Ca1 Cu1 Pd1 (Pnma, no. 62) by r²SCAN -> formation energy -0.42 eV per atom
Bi2 Co1 Lu6 (P-62m, no. 189) by PBEsol -> formation energy -0.46 eV per atom
Mn1 O5 V2 (Cmcm, no. 63) by HSE06 -> formation energy -2.50 eV per atom
MgHfB4 (P6/mmm) by PBEsol -> formation energy -0.57 eV per atom
Al4 Ni1 Zn1 (I41/amd, no. 141) by r²SCAN -> formation energy -0.27 eV per atom
AuSc3O6 (P-1) by HSE06 -> formation energy -2.76 eV per atom
S6 Si1 Sn4 (Cc, no. 9) by r²SCAN+rVV10 -> formation energy -0.48 eV per atom
Ag1 Cd2 In1 S4 (Pmn21, no. 31) by r²SCAN+rVV10 -> formation energy -0.67 eV per atom
Os1 Sc1 Si1 (Pnma, no. 62), no spin by r²SCAN -> formation energy -0.83 eV per atom
Mg1 O5 Zr2 (Cmcm, no. 63) by r²SCAN -> formation energy -3.51 eV per atom
spinel magnesium orthogermanate by r²SCAN -> formation energy -2.57 eV per atom
Ga2 Se6 Zn3 (Cm, no. 8) by HSE06 -> formation energy -0.79 eV per atom
paraelectric SBT (I4/mmm, no. 139) by HSE06 -> formation energy -2.39 eV per atom
Ho1 Mn6 Sn6 (P6/mmm, no. 191) by r²SCAN -> formation energy -0.18 eV per atom
Al1 B1 Cu2 S4 (I-4, no. 82) by r²SCAN -> formation energy -0.70 eV per atom
C4 Hf1 Ta3 (R-3m, no. 166) by r²SCAN -> formation energy -0.81 eV per atom